## C16 NiZr2 [I4/mcm], (211) surface, top layer Ni, then Zr
r²SCAN results
Ni surface-atom displacement along the outward normal, referenced to the slab center: -0.17 Å